gas-phase protolysis Pt(MeCp)(CH3)3 + PH3 → Pt(MeCp)(CH3)2(PH2) + CH4 by ωB97X-D3(BJ) => bond length r(Pt–C) (reactant 1, reacting bond) 2.05 Å, Mayer bond order of the first reactant's reacting platinum–carbon bond 0.95, atomic charge of Pt in the first reactant from Hirshfeld population analysis 0.49 e, d(H–P) of the reacting bond in the second reactant 1.42 Å, Mayer bond order (MBO) of the reactive H–P bond in the second reactant 0.98
reactant complex of the gas-phase ligand exchange Pt(CH3)2(cod) + AlI3 → Pt(CH3)(cod)I + Al(CH3)I2, singlet; cod: 1,5-cyclooctadiene by ωB97X-D3(BJ) => scissile Pt–C bond distance 2.05 Å, Mayer bond order of the reaction's scissile Pt–C bond 0.94, scissile Al–I bond distance 2.51 Å, Mayer bond order of the reaction's scissile Al–I bond 0.99, Pt–I separation for the bond created by the reaction 3.90 Å, Mayer bond order for the platinum–iodine bond established in the course of the reaction 0.07
intermediate of the gas-phase ligand exchange Pt(CH3)2(cod) + GeH4 → PtH(CH3)(cod) + GeH3CH3, singlet, whose only reacting bonds are the old Pt-C and the new Pt-H; cod: 1,5-cyclooctadiene by ωB97X-D3(BJ) => scissile Pt–C bond distance 2.08 Å, Mayer bond order of the reaction's scissile Pt–C bond 0.93, scissile Ge–H bond distance 2.58 Å, Mayer bond order of the reaction's scissile Ge–H bond 0.08, Pt–H separation for the bond created by the reaction 1.56 Å, Mayer bond order for the platinum–hydrogen bond established in the course of the reaction 0.81